Simulation summary

Ag1 C1 N1 O1 (space group P2$_1$/m), chromium substituting for silver (CrAg), 1 in 8; r²SCAN+rVV10; net spin magnetisation per cell: 5 Bohr magnetons